DFT results

- uncovered (110) surface of TiO₂ in the rutile structure, etch step PF3(g) → F (on 1 Ti) + PF2 (on 1 O and 1 Ti) (PF3 breaking its P-F bond), lateral cell area of 1.15 nm²: r²SCAN+rVV10 (remark: sensitive to the slab's thickness) r(F-P) at the TS, bond broken 2.05 Å, ω_imag at the TS, lower bound on its absolute value 207 cm⁻¹
- clean alpha-Al₂O₃ (0001), etch step PF3(g) → F (on 1 Al) + PF2 (on 1 Al and 1 O) (PF3 breaking its P-F bond), periodic slab with a lateral area of 1.37 nm²: r²SCAN+rVV10 scissile F–P bond length in the transition structure 1.86 Å